First-principles data

Task: estimate the optB88-vdW result for SnPt2SSe5 (P3m1, trigonal).
Answer: lowest ω_opt(Γ) (< 0 if imaginary) 22.32 1/cm

Q: What does PET-OMAD-S+D3(BJ) (machine-learned potential) give for Sr2GeO4 (P21/m, monoclinic)?
A: The atomic volume is 15 Å³/atom.

Q: What does v2-sregTM give for GdCoGe3 (Fmm2, orthorhombic)?
A: The electronic DOS in a window of about ±0.4 eV centered on the Fermi energy is 0.368 states/eV per atom, the spin polarization around the Fermi energy is -12.63 % and the maximum local spin moment is 6.784 μB.

Q: What does PBEsol give for RuCuAl6 (Fm-3m, cubic)?
A: The longitudinal sound velocity vl (polycrystalline) is 5.928 km s⁻¹, the transverse acoustic velocity vT in polycrystalline form is 2.475 km s⁻¹ and the θD from elastic constants is 343.6 K.